DFT results

Formula & Space group & System & Method & ΔH$_{f}$ [eV/atom] \\
\hline
V$_{64}$AuSi$_{31}$C$_{32}$ & No. 187 & no spin & DFT (r2SCAN) & -0.58 \\
ordered Cd$_{0.25}$Zn$_{0.75}$S & No. 215 & - & r²SCAN+rVV10 & -0.91 \\